- monoclinic hafnia (space group P2₁/c, #14), complex formed by a tin dopant on a hafnium site and a carbon dopant on an oxygen site (SnHf–CO): r²SCAN (remark: the host may rearrange around C_O–Sn_Hf(+6); C_O–Sn_Hf(+6) may not be converged) metastable (6+/5+) CTL above the VBM 1.31 eV